Calculated properties

According to RPBE on r2SCAN geometries, Pd on Ta's site in amorphous Ta4N (mean over sites) (remark: not checked against measurements; a learned potential made the glass) has a substitution energy (against bulk Pd and bulk Ta) of 0.31 eV.
According to HSE, H_i in a-Al-Sn-Zn-O (Al:Sn:Zn = 1:2:4) (mean over 3 sites with 2 Sn + 1 Zn around the hydroxyl's O, Fermi level at the conduction band minimum, against ½H2) (remark: a learned potential made the glass; not checked against measurements) has a formation energy (charge +1) of -0.40 eV.